Computed values

LAK on r2SCAN geometries predicts that an O atom (bonded to 1 In and 2 Ga; 2.87 Å from the defect) at an O vacancy holding two H (charge +2; as one H on metal and a hydroxyl; the missing O was bonded to 2 Ga and 1 Zn; nearest metals Ga at 1.9 Å, Ga at 1.9 Å, Zn at 2.6 Å, In at 3.6 Å and Ga at 3.8 Å) in low-density non-crystalline InGaZnO4 (mass density 5.24 g/cm³) (remark: such values missed their lab check; a learned potential made the glass; the sign means little, as η is near 1) has a ¹⁷O quadrupolar coupling constant C_Q of -3.80 MHz. r2SCAN with semicore states gives an O atom (bonded to 1 Ga and 3 Zn at 1.87 to 2.25 Å) in amorphous In-Ga-Zn oxide (In:Ga:Zn = 1:3:6) (defect-free, quenched sample 2) (remark: such values missed their lab check; a learned potential made the glass) a ¹⁷O quadrupolar coupling constant C_Q of 3.43 MHz. HSE06 on r2SCAN geometries predicts that an O atom (bonded to 3 In and 1 Ga; 3.17 Å from the defect) at an O vacancy (charge 0; the missing O was bonded to 4 In; nearest metals In at 1.7 Å, In at 2.3 Å, In at 2.6 Å, In at 2.7 Å and Ga at 3.4 Å) in amorphous In-Ga-Zn-O (In:Ga:Zn = 10:1:1) (remark: such values missed their lab check; a learned potential made the glass; it may ionize in a larger cell) has a ¹⁷O quadrupolar coupling constant C_Q of 2.36 MHz. r2SCAN with semicore states gives an O atom (bonded to 3 Ga at 1.83 to 1.97 Å) in amorphous In-Ga oxide (In:Ga = 1:5) (defect-free, quenched sample 1) (remark: such values missed their lab check; a learned potential made the glass) a ¹⁷O quadrupolar coupling constant C_Q of 5.52 MHz. LAK on r2SCAN geometries gives an O atom (bonded to 2 Ga and 1 Zn; 1.99 Å from the defect) at interstitial H (charge -1; as a hydroxyl; nearest metals Ga at 2.4 Å, Zn at 2.5 Å, Ga at 2.8 Å, Ga at 2.9 Å and In at 3.0 Å) in amorphous In-Ga-Zn-O (In:Ga:Zn = 4:2:3) (remark: such values missed their lab check; a learned potential made the glass; it may ionize in a larger cell; metals trap two of the electrons, and in HSE06 such forms are almost never as stable as charge +1; includes a lasting rearrangement of the glass; the sign means little, as η is near 1) a ¹⁷O quadrupolar coupling constant C_Q of -3.10 MHz. DFT-r2SCAN gives an O atom (bonded to 2 Ga and 1 Zn; 1.95 Å from the defect) at interstitial H (charge +1; as a hydroxyl; nearest metals Zn at 2.4 Å, In at 2.4 Å, Zn at 2.6 Å, Ga at 2.7 Å and Zn at 2.9 Å) in amorphous In-Ga-Zn oxide (In:Ga:Zn = 2:2:1) (remark: such values missed their lab check; a learned potential made the glass) a ¹⁷O quadrupolar coupling constant C_Q of 4.93 MHz and an electric-field-gradient (EFG) asymmetry η of 0.49. DFT-r2SCAN gives an O atom (neighbours Zn at 1.94 Å (which has 5 O), In at 2.04 Å (6 O), In at 2.05 Å (5 O); 3.16 Å from the defect) at an O vacancy (charge 0; the missing O was bonded to 3 In and 1 Zn; nearest metals In at 1.9 Å, In at 2.0 Å, In at 2.4 Å, Zn at 2.7 Å and Ga at 3.6 Å) in amorphous In-Ga-Zn-O (In:Ga:Zn = 4:1:1) (remark: such values missed their lab check; a learned potential made the glass; it may ionize in a larger cell) a ¹⁷O quadrupolar coupling constant C_Q of 4.74 MHz and an electric-field-gradient (EFG) asymmetry η of 0.07. DFT-r2SCAN gives an O atom (bonded to 1 In and 2 Ga at 1.87 to 2.17 Å) in amorphous In-Ga oxide (In:Ga = 2:1) (defect-free, quenched sample 2) (remark: such values missed their lab check; a learned potential made the glass; the sign means little, as η is near 1) a ¹⁷O quadrupolar coupling constant C_Q of -4.50 MHz and an electric-field-gradient (EFG) asymmetry η of 0.96. LAK on r2SCAN geometries gives an O atom (bonded to 1 In and 2 Ga at 1.83 to 2.12 Å) in amorphous In-Ga-Zn-O (In:Ga:Zn = 2:1:1) (sample 4, generated by quenching, no defect introduced) (remark: such values missed their lab check; a learned potential made the glass) a ¹⁷O quadrupolar coupling constant C_Q of 3.79 MHz. HSE06 on r2SCAN geometries predicts that an O atom (bonded to 2 Ga; to 3 Ga without the defect; 3.13 Å from the defect) at an O vacancy (charge 0; the missing O was bonded to 3 Ga; nearest metals Ga at 1.6 Å, Ga at 1.6 Å, Ga at 1.9 Å, Ga at 3.4 Å and Ga at 3.5 Å) in Ga2O3 (amorphous) (remark: such values missed their lab check; a learned potential made the glass) has a ¹⁷O quadrupolar coupling constant C_Q of -5.64 MHz. DFT-r2SCAN gives an O atom (bonded to 2 In and 1 Ga; 3.20 Å from the defect) at an O vacancy holding one H (charge +1; as H on metal; the missing O was bonded to 1 In and 2 Ga; nearest metals Ga at 2.0 Å, In at 2.0 Å, Ga at 2.4 Å, Ga at 3.5 Å and Zn at 3.5 Å) in amorphous In-Ga-Zn-O (In:Ga:Zn = 2:3:1) (remark: such values missed their lab check; a learned potential made the glass) a ¹⁷O quadrupolar coupling constant C_Q of 5.11 MHz and an electric-field-gradient (EFG) asymmetry η of 0.25. LAK on r2SCAN geometries predicts that an O atom (bonded to 4 In; 2.47 Å from the defect) at interstitial H (charge +1; as a hydroxyl; nearest metals In at 2.7 Å, In at 2.8 Å, In at 2.8 Å, In at 3.0 Å and In at 3.0 Å) in amorphous In-Ga-O with In:Ga = 3:1 (remark: such values missed their lab check; a learned potential made the glass; includes a lasting rearrangement of the glass) has a ¹⁷O quadrupolar coupling constant C_Q of 2.52 MHz.